{"formula": "ordered Hf0.5Zr0.5O2", "sg": "#7", "case": "Ga dopant on a Hf site (GaHf), polar orthorhombic phase, Hf and Zr in alternate (001) planes, charge 0, spin 1/2, about C1 symmetry, nucleus: Zr with 7 O at 2.01 to 2.36 Å, 2.36 Å from the atom with the most spin", "xc": "HSE06 hybrid DFT", "remark": "a lower, rearranged state exists; the isotropic part is numerically unsure by about 3 MHz; the isotropic part lacks core polarization", "⁹¹Zr Fermi contact term A_iso [MHz]": 6.24}
{"formula": "monoclinic ZrO2", "case": "Cu dopant on a Zr site (CuZr), charge +2, spin 3/2, about C1 symmetry, nucleus: Zr with 7 O at 2.04 to 2.36 Å, 2.36 Å from the atom with the most spin", "xc": "PBEsol on HSE06 geometries", "remark": "hardly checked against measurements for such a metal; a lower, rearranged state exists; the ground state is unsure; the isotropic part is numerically unsure by about 3 MHz; the isotropic part lacks core polarization", "⁹¹Zr Fermi contact term A_iso [MHz]": 4.55}